Calculated properties

| formula | symmetry | case | method | remark | result |
|---|---|---|---|---|---|
| Ca-Zr co-doped wurtzite GaN with 4.17% Ca and 4.17% Zr on the cation sites | - | zero stress, single Ga44Ca2Zr2N48 SQS, homogeneous polarization switching via the nonpolar h-BN-like phase | PBEsol | not checked against measurements | switching barrier Eb 387.3 meV per formula unit; E_reversed − E_initial (dopants fixed in place) 3.5 meV per formula unit; spontaneous polarization Ps (half the switched charge along c) 128.8 μC cm⁻² |
| gas-phase reaction NCCHO → HCN + CO | - | - | r2SCAN-D4//PBE0-D3(BJ) | the same calculation in ωB97M-V missed its lab check on main-group barriers | activation enthalpy at 298 K (one step) 258.9 kJ/mol |
| bare TiN(100) | - | trimethylaluminium adsorbed, 1.16 nm² cell | transition-state theory on rev-vdW-DF2//r2SCAN+rVV10 | not checked against measurements | kB T² d ln k_des/dT for molecular desorption at 250 °C 1.69 eV; common logarithm of k_des in s⁻¹ for the molecularly adsorbed species leaving intact at 150 °C -0.8; common logarithm of k_des in s⁻¹ for the molecularly adsorbed species leaving intact at 250 °C 3.0; common logarithm of k_des in s⁻¹ for the molecularly adsorbed species leaving intact at 350 °C 5.6; common logarithm of k_des in s⁻¹ for the molecularly adsorbed species leaving intact at 450 °C 7.5 |
| H-covered Ge(001)-2×1, strained by −3.0% in its plane | - | reaction H* + H* → H2(g) (recombinative desorption; both atoms leave one Ge atom) with both atoms from the first of two neighbouring top atoms that aren't dimerised (GeH-H and GeH-H), surface supercell of 2.41 nm² | transition-state theory on r2SCAN+rVV10 | this method missed its lab check on barriers | base-10 logarithm of the barrier-crossing rate constant in s⁻¹ at 300 °C -0.2; base-10 logarithm of the barrier-crossing rate constant in s⁻¹ at 400 °C 1.8; base-10 logarithm of the barrier-crossing rate constant in s⁻¹ at 500 °C 3.4 |
| bare (0001)-oriented ruthenium surface | - | I atom (bonded to 3 Ru of the surface; one of 2 alike) of reacted SiH2I2 (split into Si (on Ru), 2 × H (on Ru) and 2 × I (on Ru)), 0.99 nm⁻² coverage | r2SCAN on r2SCAN+rVV10 geometries | other products may be lower | ground-state Bader charge of I -0.18 e; atoms-in-molecules (AIM) charge on I with the core vacancy present and its charge counted 0.07 e; number of electrons gained by the adsorbate on core-hole formation from Bader analysis, which overestimates the charge transfer 0.80; peak-to-peak variation of the initial-state iodine 3d5/2 shift among like atoms 0.18 eV |
| alpha-Ti3SiC2 | - | - | PBEsol + Boltzmann transport | the same calculation in r2SCAN missed its lab check | electron-phonon resistivity at 673 K along [100] 37.2 micro-ohm cm; c-axis phonon-limited resistivity at 673 K 51.6 micro-ohm cm; phonon-limited electrical resistivity at 673 K, averaged over directions 41.0 micro-ohm cm |
| the gas-phase dissociative electron attachment e⁻ + InMe2(NC4H8) → InMe2⁻ + NC4H8 | - | ligand: pyrrolidino | r2SCAN-D4//ωB97X-D3(BJ) | not checked against measurements | thermodynamic threshold energy at 0 K 1.19 eV |
| V_O in a-Ga-Zn-O (Ga:Zn = 1:1) | - | averaged over sites | DD-PBE0 + transition-state theory with r2SCAN prefactors | a learned potential made the glass; not checked against measurements | log10(k/s⁻¹) for the lowest-barrier vacancy jump at 100 °C, q = +2 2.3; log10(k/s⁻¹) for the lowest-barrier vacancy jump at 250 °C, q = +2 5.3; log10(k/s⁻¹) for the lowest-barrier vacancy jump at 400 °C, q = +2 7.0 |
| polar orthorhombic (Pca21) ZrO2 with Al on 6.25% of the cation sites and compensating vacancies on 1.56% of the O sites | - | (111) film at +1% biaxial strain, one quasi-random Zr30Al2O63 cell | LDA | not checked against measurements | direction-averaged clamped-strain static permittivity 29.3; clamped out-of-plane dielectric constant of the film (static) 32.1; average high-frequency dielectric constant ε∞ 5.37; static relative permittivity εr along the long axis a at constant strain 21.8; static dielectric tensor component ε22 at constant strain 28.9; polar-axis (c) static dielectric constant, strain-clamped 37.3 |
| bare (100)-oriented copper surface | - | ordered monolayer of the thiol C2H6S (R-SH → RS* + ½ H2, R = ethyl), Γ = 4.51 molecules nm⁻², 2/cell | r2SCAN+rVV10 on rev-vdW-DF2 geometries | this kind of calculation missed its lab check; without the metal adatoms that real thiolates bind; such changes were mostly too negative | work-function modification Δϕ due to the coating -1.36 eV |
| SiO2(101) surface in the α-cristobalite phase with a silanol number of 4.9 OH/nm² (single silanols) | - | etch step (*O)3SiF + COF2(g) → (*O)2SiF2 + *OCOF (COF2 breaking the Si-O back bond), in-plane cell area of 1.63 nm² | HSE06-D3(BJ)//r2SCAN+rVV10 | - | calculated HOMO–LUMO gap of the thin slab before the step, including surface states 7.75 eV; position of the slab's highest filled level prior to reaction, with the vacuum level set to zero -9.15 eV; E_LUMO (slab, before reaction, vs. vacuum) -1.40 eV; calculated thin-slab band gap including surface states at the transition state 7.65 eV; calculated energy gap Eg of the thin slab with its surface states after reaction, before product desorption 7.77 eV |
| SrNb4O6 | P4/mmm, No. 123 | after r2SCAN structural relaxation | LAK + Boltzmann transport with a constant mean free path | the same calculation in r2SCAN missed its lab check; the mean Hall coefficient's sign depends on the scattering that is assumed; so anisotropic that a polycrystal's value can lie far from the mean; numerically unsure, as it hardly conducts in one direction | ordinary RH (B ∥ a, B → 0, 295 K) 3.09 ×10⁻¹⁰ m³/C; low-field ordinary Hall coefficient RH at 295 K for B ∥ c -3.77 ×10⁻¹⁰ m³/C; ordinary Hall effect (OHE) coefficient averaged over orientations at 295 K (weak field, negative for electrons) 0.802 ×10⁻¹⁰ m³/C |
| interstitial H in amorphous InGaZnO4 of low density (5.24 g/cm³) | - | 168-atom sample no. 5 | HSE06 + transition-state theory with r2SCAN prefactors | a learned potential made the glass; the activation energy is too high, to judge by measurements | log10 of the defect diffusion coefficient in cm²/s at 100 °C, with the Fermi level at the CBM and trapping at charge -1 -15.7; log10 of the defect diffusion coefficient in cm²/s at 200 °C, with the Fermi level at the CBM and trapping at charge -1 -12.8; log10 of the defect diffusion coefficient in cm²/s at 300 °C, with the Fermi level at the CBM and trapping at charge -1 -11.0; log10 of the defect diffusion coefficient in cm²/s at 400 °C, with the Fermi level at the CBM and trapping at charge -1 -9.7 |
| O-covered Ir(111) (0.25 ML, fcc sites, 2×2) | - | Ti atom (bonded to 4 N, and to O of the surface) of intact adsorbed Ti(NMe2)4, 0.98 nm⁻² coverage | RPBE ΔSCF on r2SCAN+rVV10 geometries | not checked against measurements; partly dissociated, with a bond stretched by over 18%; less sure for a transition metal in a compound | core-level Ti 2p3/2 binding-energy shift (relative to Ti bonded to 4 N in gaseous Ti(NMe2)4, after adding the adsorbate-free surface's work function) 0.26 eV |
| β-phase Ga2O3 (C2/m) at a doping level of 1.6×10²¹ cm⁻³ (La substituting for 4.17% of the Ga atoms) | - | periodic supercell, dopant charge state q = 0, site next to 6 O, undoped r2SCAN cell parameters, site point group m, SOC not included | HSE06 on r2SCAN geometries | not checked against measurements | number of free charge carriers in the host bands per impurity atom 0.00; calculated host Eg without dopants 4.149 eV |
| interstitial oxygen in amorphous indium gallium zinc oxide (In:Ga:Zn = 5:1:6) | - | at a site where it rests at charge 0 as a peroxide ion, with O bonded to Zn at 2.05 Å, Zn at 2.16 Å, In at 2.22 Å, and O bonded to Zn at 1.94 Å, Zn at 2.24 Å, In at 2.32 Å, Zn at 2.46 Å, Fermi level at the conduction band minimum, against ½O2 | r2SCAN | a learned potential made the glass; not checked against measurements, and a related check on crystals missed; a single hole may be bound too weakly; one site in one model | energy required to form the defect in charge state -1 0.57 eV |
| MoO(C6H6)* dissociation into MoO* and C6H6* on Mo(321) | - | - | harmonic transition-state theory on r2SCAN+rVV10//rev-vdW-DF2 | the same calculation in rev-vdW-DF2 missed its lab check on barriers; no saddle was found on the path | base-10 logarithm of the forward reaction rate constant in s⁻¹ at 200 °C 8.7; base-10 logarithm of the forward reaction rate constant in s⁻¹ at 300 °C 9.7; base-10 logarithm of the forward reaction rate constant in s⁻¹ at 400 °C 10.3; log₁₀(k_−1/s⁻¹), reverse step, per site with θ = 1 for each reacting adsorbate, T = 300 °C 11.4 |
| hydroxylated anatase TiO2 (001) facet with 4.7 singly coordinated OH groups per nm² | - | C atom (in C2F3O2; bonded to 3 F and C) of the adsorbed product of the step OH* + CF3COOH → O2CCF3* + H2O, 0.78 nm⁻² coverage | r2SCAN+rVV10 | the real surface's full reconstruction is left out; the product may have lower forms | min. C-F bond distance 1.33 angstrom; max. C-F bond distance 1.34 angstrom; C-C bond distance 1.55 angstrom; perpendicular height above the outermost heavy atom of the adsorbate-free substrate 2.0 angstrom |
| ordered Hf0.5Zr0.5O2 | Pc, No. 7 | Mg_Hf, polar orthorhombic phase, Hf and Zr in alternate (001) planes, charge -1, spin 1/2, about C1 symmetry, nucleus: Zr with 7 O at 2.01 to 2.28 Å, 2.28 Å from the atom with the most spin | PBEsol on HSE06 geometries | the isotropic part lacks core polarization | Zr-91 spin-dipolar hyperfine constant A_dip (A∥ = A_iso + 2A_dip) 0.31 MHz |
| clean Si0.5Ge0.5(001)-(2×1), coherently strained to the Si lattice constant (−2.0%) | - | reaction GeH4(g) → GeH3* + H* (dissociative adsorption) at the two atoms of one dimer (bare Ge and bare Ge), surface supercell of 2.36 nm² | r2SCAN+rVV10 | not checked against measurements; one random arrangement of the alloy | adsorption energy before reaction (negative if bound) -0.37 eV; reaction energy relative to the separated reactants -1.66 eV |
| reaction Rh(acac)(cod)(g) + 3/4 CH3CH2OH(g) → Rh(s) + 7/4 CH2CO(g) + 5 C2H4(g) + CO(g) | - | acac: acetylacetonate, cod: 1,5-cyclooctadiene | ωB97M(2) with measured sublimation enthalpies | the same calculation in ωB97M-V missed its lab check | 298 K reaction enthalpy 5.69 eV |
| interstitial O at the Σ3 (112)[1-10] symmetric tilt grain boundary in CsCl-type IrAl | - | most stable site, one solute atom per 0.88 nm² | r2SCAN | - | d_min(O-Al) at the O solute 1.78 angstrom; d_min(O-Ir) at the O solute 2.11 angstrom; Bader charge on the O solute atom -1.69 e; Voronoi volume VV of solute O 9.4 Å^3 |
| Co at the coincidence interface of Rh(111) with β-Si3N4(0001) | - | one solute atom per 1.56 nm², matched at 25:3 surface cells, rotated by 30°, Si3N4 strained by 2% and 2% | r2SCAN | this method missed its lab check; an idealized interface, with no sites tried inside the Si3N4; the host has moments that may be an artifact | Rice-Wang change in work of separation per solute atom, solute on the Rh fracture surface (negative if embrittling) 0.04 eV; segregation-induced change in ideal work of fracture per unit area, solute ending up on the Rh fracture surface 0.00 J m⁻² |
| gas-phase dissociative ionization e⁻ + TeH(SiMe3) → Te(SiMe3) + H⁺ + 2 e⁻ | - | - | r2SCAN-D4//ωB97X-D3(BJ) | not checked against measurements | thermodynamic threshold energy at 0 K 16.30 eV |